Computed values

When a (110)-oriented MoGeSi surface (I4mm) (4.6 Å thick film) is calculated with PET-OMat-S (machine-learned potential), the surface formation energy is 1.66 J/m2.